Computed values

VW3Co4Ge4 [Pm] / DFT (r2SCAN) / theoretical density: 12.00 g/cm3 / mean nearest-neighbour distance: 2.386 Å / lattice parameter a: 6.161 Å / lattice parameter b: 3.609 Å / cell parameter along the c axis: 7.026 Å / β (conventional cell): 90.08 deg
Mg1 Pb6 S6 Se2 Zn1 [Imm2] / hybrid DFT (HSE06) / theoretical density: 6.950 g/cm3 / mean nearest-neighbour distance: 2.751 Å / lattice parameter a: 8.315 Å / lattice parameter b: 8.353 Å / cell parameter along the c axis: 11.58 Å / average distance from Mg to its 6 nearest neighbors: 2.782 Å
Ag1 Au1 K2 S1 Se1 [Cm] / DFT (r2SCAN) / theoretical density: 5.198 g/cm3 / mean nearest-neighbour distance: 2.766 Å / lattice parameter a: 20.08 Å / lattice parameter b: 4.442 Å / cell parameter along the c axis: 7.657 Å / β (conventional cell): 112.4 deg
Ag2 In1 Sn3 Zr2 [Fmmm] / DFT (r2SCAN) / theoretical density: 8.506 g/cm3 / mean nearest-neighbour distance: 3.042 Å / lattice parameter a: 8.259 Å / lattice parameter b: 8.936 Å / cell parameter along the c axis: 9.196 Å / average distance from In to its 12 nearest neighbors: 3.113 Å
Br1 Cs2 I3 [Cm] / hybrid DFT (HSE06) / theoretical density: 3.543 g/cm3 / mean nearest-neighbour distance: 3.230 Å / lattice parameter a: 9.754 Å / lattice parameter b: 7.166 Å / cell parameter along the c axis: 9.748 Å / β (conventional cell): 92.33 deg
Cu1 Mg1 Ni5 Sc5 [Cm] / DFT (r2SCAN) / theoretical density: 5.399 g/cm3 / mean nearest-neighbour distance: 2.683 Å / lattice parameter a: 14.69 Å / lattice parameter b: 4.453 Å / cell parameter along the c axis: 6.294 Å / β (conventional cell): 115.1 deg
As1 Au3 Ba6 Sb2 [Immm] / hybrid DFT (HSE06) / theoretical density: 7.021 g/cm3 / mean nearest-neighbour distance: 3.490 Å / lattice parameter a: 5.778 Å / lattice parameter b: 8.186 Å / cell parameter along the c axis: 17.33 Å / average distance from Sb to its 8 nearest neighbors: 3.578 Å
WNi2Si3 [Pmc21] / DFT (r2SCAN) / theoretical density: 8.330 g/cm3 / mean nearest-neighbour distance: 2.301 Å / lattice parameter a: 3.431 Å / lattice parameter b: 8.642 Å / cell parameter along the c axis: 5.183 Å / average distance from W to its 10 nearest neighbors: 2.618 Å
LaCoB2 [Cc] / DFT (r2SCAN) / theoretical density: 6.041 g/cm3 / mean nearest-neighbour distance: 2.021 Å / lattice parameter a: 5.760 Å / lattice parameter b: 5.760 Å / cell parameter along the c axis: 7.433 Å / β (conventional cell): 101.9 deg
Hf1 O4 S4 Ti1 Zr2 [C2] / hybrid DFT (HSE06) / theoretical density: 4.596 g/cm3 / mean nearest-neighbour distance: 2.091 Å / lattice parameter a: 7.131 Å / lattice parameter b: 11.75 Å / β (conventional cell): 96.90 deg / average distance from O to its 3 nearest neighbors: 2.174 Å
Ni7 Pd5 Sc2 Ti2 [I$\bar{4}$2m] / DFT (r2SCAN) / theoretical density: 8.763 g/cm3 / mean nearest-neighbour distance: 2.626 Å / lattice parameter a: 5.316 Å / cell parameter along the c axis: 15.14 Å / average distance from Pd to its 12 nearest neighbors: 2.663 Å / average distance from Ni to its 12 nearest neighbors: 2.666 Å
As4 Au4 Bi1 Pd4 Sb3 Sr4 [I4mm] / DFT (r2SCAN) / theoretical density: 8.720 g/cm3 / mean nearest-neighbour distance: 2.815 Å / lattice parameter a: 6.649 Å / cell parameter along the c axis: 21.00 Å / average distance from Sb to its 5 nearest neighbors: 2.673 Å / average distance from Bi to its 5 nearest neighbors: 2.815 Å
Cr1 In1 O6 Sc1 [Fmm2] / DFT (r2SCAN) / theoretical density: 4.723 g/cm3 / mean nearest-neighbour distance: 1.877 Å / average distance from In to its 6 nearest neighbors: 2.184 Å / average distance from Sc to its 6 nearest neighbors: 2.149 Å
Os3O6BrCl5 [Fmm2] / r²SCAN+D3(BJ) / theoretical density: 5.304 g/cm3 / mean nearest-neighbour distance: 2.053 Å / lattice parameter a: 5.240 Å / lattice parameter b: 15.72 Å / cell parameter along the c axis: 14.04 Å / ⟨d$_{NN}$⟩ for Cl: 2.329 Å
As4 La3 Pd4 Sr1 [C2/m] / DFT (r2SCAN) / theoretical density: 7.497 g/cm3 / mean nearest-neighbour distance: 2.757 Å / lattice parameter a: 18.08 Å / lattice parameter b: 4.380 Å / cell parameter along the c axis: 7.580 Å / β (conventional cell): 114.8 deg
Ta3TiRh4Cu16 [P-43m] / DFT (r2SCAN) / theoretical density: 11.10 g/cm3 / mean nearest-neighbour distance: 2.495 Å / lattice parameter a: 6.710 Å / average distance from Ta to its 16 nearest neighbors: 2.812 Å / average distance from Ti to its 16 nearest neighbors: 2.817 Å
Au3 Zn8 [C2/m] / DFT (r2SCAN) / theoretical density: 11.34 g/cm3 / mean nearest-neighbour distance: 2.711 Å / lattice parameter a: 8.751 Å / lattice parameter b: 3.856 Å / cell parameter along the c axis: 9.982 Å / β (conventional cell): 104.3 deg
Cu2 Hg1 S4 Si1 [I$\bar{4}$2m] / DFT (r2SCAN) / theoretical density: 5.231 g/cm3 / mean nearest-neighbour distance: 2.239 Å / lattice parameter a: 5.469 Å / cell parameter along the c axis: 10.27 Å / average distance from Cu to its 4 nearest neighbors: 2.304 Å [observed: Cu2 Hg1 S4 Si1 (wurtz-stannite, Pmn21): density 5.218 g/cm³ (300 K, X-ray)]
BeHg4S5 [I-4] / hybrid DFT (HSE06) / theoretical density: 6.997 g/cm3 / mean nearest-neighbour distance: 2.341 Å / lattice parameter a: 8.981 Å / cell parameter along the c axis: 5.717 Å / average distance from Hg to its 4 nearest neighbors: 2.564 Å
La2 P2 Rh3 Ru1 Si2 [C2] / DFT (r2SCAN) / theoretical density: 7.832 g/cm3 / mean nearest-neighbour distance: 2.536 Å / lattice parameter a: 5.796 Å / lattice parameter b: 10.17 Å / cell parameter along the c axis: 5.798 Å / β (conventional cell): 90.05 deg
Co1 Fe1 Ge3 Mn3 [P6$_3$22] / DFT (PBEsol) / theoretical density: 8.226 g/cm3 / mean nearest-neighbour distance: 2.406 Å / lattice parameter a: 6.943 Å / cell parameter along the c axis: 4.811 Å / average distance from Fe to its 8 nearest neighbors: 2.433 Å / average distance from Co to its 8 nearest neighbors: 2.433 Å
Ba2Pb2Ta3NbO12 [I4mm] / DFT (r2SCAN) / theoretical density: 9.274 g/cm3 / mean nearest-neighbour distance: 2.190 Å / lattice parameter a: 5.763 Å / cell parameter along the c axis: 16.36 Å / average distance from Ta to its 6 nearest neighbors: 2.031 Å / average distance from Nb to its 6 nearest neighbors: 2.066 Å
SrNiSn2Pb [Imm2] / DFT (r2SCAN) / theoretical density: 7.684 g/cm3 / mean nearest-neighbour distance: 2.732 Å / lattice parameter a: 4.769 Å / lattice parameter b: 4.870 Å / cell parameter along the c axis: 10.99 Å / ⟨d$_{NN}$⟩ for Pb: 2.632 Å
Mo2AsP [Pmc21] / DFT (r2SCAN) / theoretical density: 8.018 g/cm3 / mean nearest-neighbour distance: 2.482 Å / lattice parameter a: 3.318 Å / lattice parameter b: 6.331 Å / cell parameter along the c axis: 5.873 Å / average distance from As to its 8 nearest neighbors: 2.646 Å
CoPd3PtNi4 [Fmm2] / DFT (r2SCAN) / theoretical density: 11.60 g/cm3 / mean nearest-neighbour distance: 2.553 Å / lattice parameter a: 3.685 Å / lattice parameter b: 11.20 Å / cell parameter along the c axis: 11.21 Å / average distance from Pt to its 12 nearest neighbors: 2.638 Å
W2Ru6Si3Ge [I4mm] / DFT (r2SCAN) / theoretical density: 11.73 g/cm3 / mean nearest-neighbour distance: 2.536 Å / lattice parameter a: 4.079 Å / cell parameter along the c axis: 19.23 Å / average distance from Si to its 8 nearest neighbors: 2.509 Å / average distance from Ge to its 8 nearest neighbors: 2.529 Å
Sc4Mn4SiGe3 [Pm] / DFT (r2SCAN) (remark: not the ground state) / theoretical density: 5.131 g/cm3 / mean nearest-neighbour distance: 2.642 Å / lattice parameter a: 6.792 Å / lattice parameter b: 3.890 Å / cell parameter along the c axis: 7.906 Å / β (conventional cell): 90.14 deg
As4 B1 Ga7 In4 P8 [Fmm2] / DFT (r2SCAN) / theoretical density: 4.754 g/cm3 / mean nearest-neighbour distance: 2.351 Å / lattice parameter a: 7.882 Å / lattice parameter b: 7.886 Å / cell parameter along the c axis: 33.84 Å / average distance from Ga to its 4 nearest neighbors: 2.411 Å
Sr3PtAlIn2Sn2 [Amm2] / DFT (r2SCAN) / theoretical density: 6.525 g/cm3 / mean nearest-neighbour distance: 2.992 Å / lattice parameter a: 4.685 Å / lattice parameter b: 13.55 Å / cell parameter along the c axis: 7.633 Å / average distance from In to its 6 nearest neighbors: 3.042 Å
MgSc5Ni6 [Immm] / DFT (r2SCAN) / theoretical density: 5.434 g/cm3 / mean nearest-neighbour distance: 2.680 Å / lattice parameter a: 4.430 Å / lattice parameter b: 6.252 Å / cell parameter along the c axis: 13.27 Å / average distance from Ni to its 14 nearest neighbors: 2.890 Å
Cu3AgMo2Te8 [F222] / r²SCAN+rVV10 / theoretical density: 6.149 g/cm3 / mean nearest-neighbour distance: 2.573 Å / lattice parameter a: 11.50 Å / lattice parameter b: 11.81 Å / cell parameter along the c axis: 12.03 Å / average distance from Cu to its 6 nearest neighbors: 2.672 Å
Mn3 Mo1 V4 [Im$\bar{3}$m] / DFT (r2SCAN) (remark: doubtful) / theoretical density: 7.071 g/cm3 / mean nearest-neighbour distance: 2.607 Å / lattice parameter a: 6.020 Å / average distance from Mo to its 8 nearest neighbors: 2.607 Å / average distance from Mn to its 8 nearest neighbors: 2.607 Å